Calculated properties

gaseous Ir(MeCp)(CO), name: carbonyl(methylcyclopentadienyl)iridium by G0W0@ωB97X-D3(BJ)//ωB97X-D3(BJ) (remark: not checked against measurements; a ground state's spin is unsure) => ionisation energy of occupied level 25, counted from the highest, degenerate levels grouped 18.5 eV, ionisation energy of occupied level 26, counted from the highest, degenerate levels grouped 21.9 eV, ionisation energy of occupied level 27, counted from the highest, degenerate levels grouped 23.0 eV, ionisation energy of occupied level 28, counted from the highest, degenerate levels grouped 24.3 eV, ionisation energy of occupied level 29, counted from the highest, degenerate levels grouped 27.6 eV, ionisation energy of occupied level 30, counted from the highest, degenerate levels grouped 33.7 eV
N on O's site near the interface of amorphous HfO2 on amorphous In2O3, 2.3 Å into the amorphous In2O3 from interface 1 by hybrid DFT (HSE06) (remark: one site in one model; shallow levels aren't counted; includes a wider rearrangement of the stack; its depth differs with its charge) => thermodynamically stable charge state with EF at the valence band maximum of amorphous In2O3 7 e, defect charge state with the Fermi level at the conduction band edge of amorphous In2O3 2 e
low-cristobalite SiO2(101) carrying 4.9 single (Q³) SiOH groups per 100 Å², reaction O-SiH(NMe2)2* + H2O → O-Si(NMe2)2(OH)* + H2 (co-reactant's ligand exchange; following O-H* + SiH(NMe2)3 → O-SiH(NMe2)2* + HNMe2; the grafted Si is bonded to one O of the surface), cell area 1.63 nm² by r²SCAN+rVV10 (remark: this method missed its lab check on barriers; a higher saddle may lie on the way) => forward barrier from the adsorbed state 1.60 eV, E(TS) − E(separated reactants) 0.90 eV, reverse activation barrier Ea,r with respect to the adsorbed products 1.65 eV
bare (10-10) face of AlN, reaction C3H8(g) → CH(CH3)2* + H* (dissociative adsorption; CH(CH3)2 goes to the Al atom and H to the N atom) at two top atoms that face each other across a trough (bare Al and bare N), cell area 1.23 nm² by r²SCAN+rVV10 => saddle-point distance R(C···Al) of the bond formed in the reaction 2.14 angstrom, saddle-point distance R(H···N) of the bond formed in the reaction 1.37 angstrom, TS bond length of the scissile C-H bond 1.44 angstrom, lower bound on the imaginary barrier frequency ω‡ 1339 cm-1
CuAu-type InGaAs2, migration of the Se_As–v_As pair, an ordered alloy, path: the lowest for long-range travel within one plane, charge +2 by DFT-PBEsol (remark: the pair may not be bound; a rival form or path lies close; not checked against measurements) => minimum eigenvalue of ΔPij = Pij(saddle) − ⟨Pij(ground state)⟩, averaged over orientations, P being the elastic dipole tensor (positive for expansion) -2.4 eV, intermediate principal value of the saddle-point elastic dipole tensor relative to the orientation-averaged ground state (positive = expansive) -1.0 eV, largest principal value of the saddle-point elastic dipole tensor relative to the orientationally averaged ground-state dipole tensor (positive for lattice expansion) 12.2 eV
gas-phase reaction [ZnMeF]2 → 2 ZnMeF by a collision-limit estimate on PBE0-D3(BJ) (remark: not checked against measurements) => upper limit of log10 k∞ (k∞ in s⁻¹) at 200 °C 4.9, upper limit of log10 k∞ (k∞ in s⁻¹) at 300 °C 7.0, upper limit of log10 k∞ (k∞ in s⁻¹) at 400 °C 8.5
4H-SiC (P63mc) with Pb on 6.25% of the Si sites (3.0×10²¹ cm⁻³), periodic array of neutral dopants, site beside 4 C (hexagonal), at the undoped r2SCAN lattice, site symmetry 3m, no spin-orbit coupling by DFT (r2SCAN) (remark: not checked against measurements; another form is close in energy, and other methods may prefer it) => CBM shift upon doping, with host-core alignment 0.180 eV, Bloch character retained by the conduction band edge 91 %, atom-projected weight of Pb at the conduction band edge EC 4.8 %
NbSi2 in No. 180, rhenium on the silicon site (Re_Si) by RPBE on r²SCAN geometries (remark: not checked against measurements) => heat of solution of rhenium (references: bulk Re and bulk Si) 2.41 eV
bare, distorted (100) surface of cubic TaN, surface N atom (bonded to 4 Ta, and to Zn of the adsorbate; 0.2 Å above the adsorbate-free surface's top heavy atom) beside intact adsorbed ZnEt2, at a coverage of 0.65/nm² by r²SCAN on r²SCAN+rVV10 geometries (remark: the thin slab distorts; the surface is metastable, as it has a lower form) => N Bader charge (ground state) -1.62 e, Bader charge of N with the core hole (hole charge included) -1.39 e
Ru in No. 194, F-N complex (off-center substitutional F at the Ru site, interstitial N), 96-site supercell, F–N distance 2.47 Å, no shared host neighbors, F coordinated by 3 Ru and N by 5 Ru by DFT (r2SCAN) => change in relaxation volume upon pair formation -2.3 Å³, largest shift in position of any host atom 0.10 angstrom, net Bader charge of fluorine -0.69 e, minimum F-Ru distance 2.15 angstrom, displacement of F from the ideal lattice site 0.66 angstrom, net Bader charge of nitrogen -0.99 e
bare m-HfO2(001) surface, Si atom (in C3H10NSi; bonded to N and 3 C) of reacted SiMe3(NHSiMe3) (split into C3H10NSi (on Hf) and C3H9Si (on O)), at a coverage of 0.95/nm² by PBEsol ΔSCF on r²SCAN+rVV10 geometries (remark: its lab check passed, but had no case like this; the surface is metastable, as it has a lower form; other products may be lower) => binding energy Eb of the silicon 2p3/2 level with respect to the vacuum level of the surface without adsorbates (calibrated to one measured line) 105.72 eV
V_O defect in amorphous In-Ga oxide, In/Ga = 1/2, 180-atom model no. 4 by DD-PBE0 + transition-state theory with r²SCAN prefactors (remark: a learned potential made the glass; not checked against measurements; corrected for the glass's own relaxation) => Arrhenius Ea of defect diffusivity D, charge +2, 100–400 °C 1.57 eV, log10 of the diffusion pre-exponential factor D0 in cm²/s, charge state +2, 100 to 400 °C -0.4